Calculated properties

With PET-OMat-S (machine-learned potential), we obtain for ScBiSbInO6 (R3, No. 146) (under an applied pressure of 2 GPa) a volume of 14 Å³/atom.
With rVV10, we obtain for Se2Br (C2/m, No. 12) a heat of formation of -0.2 eV/atom.